Computed values

cobalt (No. 194), brittle cleavage along a (0001) sheet of V solutes occupying Co lattice sites, V areal density 4.78 nm⁻², i.e. 1 per 4 in-plane primitive cells, uncharged cell, interlayer spacing 1.98 Å at the cut | RPBE on rescaled PBEsol geometries (remark: not checked against measurements) | change in the work of rigid separation from the pure host value, per vanadium atom: 0.17 eV | σ_max of the rigid traction–separation curve (estimated at the PBEsol peak position): 29.1 GPa | peak traction change Δσ_max/σ_max,0 relative to the pure crystal (estimated at the PBEsol peak opening): 0.5 %
copper (No. 225), brittle cleavage along a (111) sheet of V solutes occupying Cu lattice sites, V areal density 4.52 nm⁻², i.e. 1 per 4 in-plane primitive cells, uncharged cell, interlayer spacing 2.06 Å at the cut | RPBE on rescaled r²SCAN geometries (remark: not checked against measurements) | change in the work of rigid separation from the pure host value, per vanadium atom: 0.28 eV | maximum traction under rigid separation (estimated at the r2SCAN peak-traction opening): 18.4 GPa | relative change in peak traction compared with the pure crystal, estimated at the r2SCAN peak opening: 5.9 %